Computed values

## SrRuO3 (I4/mcm), +0.5% biaxial strain in the (110) plane
HSE results
magnetic moment per atom: 0.40 μ_B/atom
measured: unstrained SrRuO3 (Pnma): saturation moment per atom 0.32 μB

## orthorhombic MgNiPt₂ (#65), applied [010]–[100] shear of +4.5%
r²SCAN results
magnetic moment per atom: 0.28 μ_B/atom

## hexagonal gadolinium oxide, applied [11̄00]–[0001] shear of +2.25%
TASK results
magnetic moment per atom: 2.80 μ_B/atom

## rhombohedral FeO₃V (#161)
r²SCAN results
magnetic moment per atom: 1.20 μ_B/atom
measured: FeO3V (phase not stated): saturation moment per atom 0.03 μB (4.2 K, at 11 kG, weak net moment, vibrating coil magnetometer)